PBE0-D3(BJ)//ωB97X-D3(BJ) predicts that the gas-phase ion-pair formation e⁻ + InH2(hmds) → InH2⁺ + hmds⁻ + e⁻ (hmds: bis(trimethylsilyl)amido) (remark: not checked against measurements) has a 0 K thermochemical limit for the reaction of 7.63 eV.
transition-state theory on RPBE//r²SCAN+rVV10 gives the reaction GeH3CH3(g) → GeH2CH3* + H* (dissociative adsorption) at two bonded surface atoms (bare Si and bare Si) on Si(110) surface with all other surface sites capped by H (1.25 nm² cell) (remark: r2SCAN+rVV10 missed its lab check on barriers) a log10 of the rate in s⁻¹ per unoccupied site for gas-phase reactant at 1 Torr crossing the barrier at 400 °C of -2.3, a log10 of the rate in s⁻¹ per unoccupied site for gas-phase reactant at 1 Torr crossing the barrier at 600 °C of -1.4, a log10 of the rate in s⁻¹ per unoccupied site for gas-phase reactant at 1 Torr crossing the barrier at 800 °C of -0.7 and a log10 of the rate in s⁻¹ per unoccupied site for gas-phase reactant at 1 Torr crossing the barrier at 1000 °C of -0.3.
scalar-relativistic r²SCAN gives the isolated neutral V–I diatomic system (lowest electronic state found, positive if the I end is positive) an electric dipole moment μ(r = 2.2 Å) of -2.90 D.
rev-vdW-DF2 predicts that SiClI3 adsorbed on CoSi(100) exposing both Co and Si atoms (remark: this method missed its lab check; an adsorbate has partly split) has an adsorbate binding energy (negative = attractive) of -2.91 eV and a formation energy relative to HCl(g), SiH4(g), HI(g) and H2(g) of -5.67 eV.
PBE0-D3(BJ) gives the gas-phase reaction Ta(NtBu)(NEtMe)3 → Ta(NtBu)H(NEtMe)2 + MeN=CHMe (remark: not checked against measurements) a ΔH_rxn at 298 K of 171.6 kJ/mol and a ΔS_rxn at 298 K and 1 bar of 193 J/(mol K).
r²SCAN-D4//ωB97X-D3(BJ) gives the unimolecular decomposition of SeHI(g) to SeH(g) and I(g) (remark: not checked against measurements) a BDE(0 K) of 1.74 eV.
ωB97M-V/C-PCM//B3LYP-D4 gives the reaction of the OH⁻ anion with GeH2(SiH3)–SiH3 (model compound for SiGe) that cleaves the Ge–Si linkage in water (3 further explicit waters, etchant at 1 mol/L, direct path with no adduct) (remark: this method missed its lab check; the change with temperature is unreliable; ωB97M-V's barriers for Ge and SiGe are far above those from measured etch rates) a log10(k_Eyring/s⁻¹) per bond at 80 °C with 1 mol/L etchant of -5.8.
r²SCAN+rVV10 predicts that MeSH adsorbed on bare α-MoO3(010) (coverage 0.77 per nm², intact) (remark: the gap nearly closes, so it's sensitive to the cell and method) has a minimum nonbonded S(ads)···O(surf) distance of 3.18 angstrom, a largest S-C bond length change, adsorbed minus free molecule of -0.002 angstrom, a largest C-H bond length change, adsorbed minus free molecule of 0.001 angstrom and a largest S-H bond length change, adsorbed minus free molecule of 0.000 angstrom.